DFT results

WHfN (space group Cm); PET-MAD-S 1.6 (machine-learned potential); bulk modulus B_0: 265 GPa